Calculated properties

According to GGA-PBEsol, the Zn4Ag4Ba(001) surface in I4/m, #87 (9.1 Å film) has a work function of 4.36 eV. At the rVV10 level, a nanosheet of niobium(IV) fluoride (NbF4) in I4/mmm, #139 (2 layers) shows a work function of 5.37 eV. According to GGA-PBEsol, the (100) surface of TaNi2Al5 in I4/mmm (5.9 Å film) has a work function of 4.47 eV. According to DFT-LDA, the SnZn2Sc2(100) surface in P4/mbm, #127 (6.8 Å film) has a work function of 3.69 eV. According to HSE, the (100) surface of In2AlSb3 in Pmmn (7.5 Å film) (remark: doubtful) has a work function of 4.14 eV. According to MS-B86bl, the InPd2(010) surface in Pnma, #62 (6.3 Å film) has a work function of 4.38 eV. According to vdW-DF-C09, the InPt2Ti2(100) surface in P4/mbm, #127 (3.7 Å film) (remark: doubtful) has a work function of 4.11 eV. According to r2SCAN+SOC, the Zn2Pt3Ti2(10-11) surface in R-3m, #166 (11.2 Å film) has a work function of 3.31 eV. According to HISS, the (100) surface of LaIrRhAs2 in P4/nmm (4.3 Å film) (remark: doubtful) has a work function of 3.83 eV. At the GGA-PBEsol level, the (10-10) surface of Zr3Co2PtAl3 in P-62m (18.0 Å film) shows a work function of 3.83 eV. At the DFT-LDA level, the (010) surface of La2C2O in C2/c (6.4 Å film) (remark: doubtful) shows a work function of 2.20 eV. According to r²SCAN, the ZnNiHfMg(110) surface in F-43m, #216 (11.1 Å film) has a work function of 4.08 eV. According to r2SCAN+SOC, the Ir2RuW3(101) surface in P4/mmm, #123 (5.4 Å film) has a work function of 4.65 eV. According to BEEF-vdW, the Ti5Si(100) surface in Cmmm, #65 (3.9 Å film) has a work function of 3.86 eV. At the HSE level, the (10-10) surface of Cu5Si in P-62m (7.6 Å film) shows a work function of 4.27 eV. According to GGA-PBEsol, the CuCo5(11-20) surface in P-6m2, #187 (6.2 Å film) has a work function of 4.60 eV. At the WC level, the Sr7Ba2(10-11) surface in P-3m1, #164 (10.5 Å film) shows a work function of 0.89 eV. According to HSE, the (001) surface of La2PdAl2 in C2/m (9.2 Å film) (remark: doubtful: the cells may differ in a second way, such as a distortion that only some of them made, so their differences needn't come from the stated change) has a work function of 2.90 eV. At the r2SCAN+SOC level, the Cu2LuSi2(100) surface in I4/mmm, #139 (5.8 Å film) shows a work function of 4.41 eV. According to r²SCAN, the In4La5Sr(110) surface in P4/mmm, #123 (8.3 Å film) has a work function of 3.03 eV. According to GGA-PBEsol, the ordered Mg0.2Zn0.8Zr(101) surface in P4/mmm, #123 (9.7 Å film) has a work function of 3.92 eV. According to optB86b-vdW, the GaCo6Fe5(001) surface in Immm, #71 (17.9 Å film) has a work function of 5.15 eV. According to mBEEF, the IrKS2(11-20) surface in R-3m, #166 (3.7 Å film) has a work function of 2.88 eV. At the GGA-PBEsol level, the (100) surface of FePdNi3 in P-1 (8.2 Å film) shows a work function of 4.72 eV.